Calculated properties

- Pb3ZnSTe2Se (Pm), +1.2% axial strain in the [001] direction: PBEsol volume 29.7 Å³/atom
- Cd2MgS2Te (Imm2): LDA volume 25.9 Å³/atom
- Ti3Mo2Ni (P4/mmm): HSE06 volume 14.9 Å³/atom
- NiCo (Pm-3m): mBEEF volume 11.1 Å³/atom
- Ag3Al (R-3m): mBEEF volume 16.8 Å³/atom
- ordered Cd0.5Zn0.5Te0.25S0.75 (Cm): SevenNet-0 (machine-learned potential) volume 25.2 Å³/atom
- GdIr2Ga2 (I4/mmm): HSE06 volume 17.9 Å³/atom
- Ba2ZnAgN (P4/mmm): SevenNet-0 (machine-learned potential) volume 26.8 Å³/atom
- CaScS2 (P63/mmc): PBEsol volume 19.4 Å³/atom
- ZrVAs (Fmmm): r²SCAN+D3(BJ)-ATM volume 16.5 Å³/atom
- ordered Sn0.5Ge0.4Si0.1 (Imm2): PET-MAD-S 1.6 (machine-learned potential) volume 28.5 Å³/atom
- V5Pd (Cmmm): r²SCAN+SOC volume 13.4 Å³/atom